When P diffusion along the Σ7 (321)[-111] symmetric tilt grain boundary in fcc Rh is calculated with r2SCAN meta-GGA (remark: this method missed its lab check), the energy barrier for migration along [-111] of the pair formed by P on a Rh site and a Rh vacancy is 1.02 eV, the energy barrier for migration along [1-45] of the pair formed by P on a Rh site and a Rh vacancy is 1.55 eV, the activation energy for migration of the P interstitial or interstitialcy along [-111] is 1.74 eV and the activation energy for migration of the P interstitial or interstitialcy along [1-45] is 2.02 eV.